DFT results

compound, symmetry, system, method, remark, magnetic moment per atom [μB/atom]
Mn2IrAu(110), P4/mmm, 5.9 Å thick, PBEsol, not the ground state, 2.03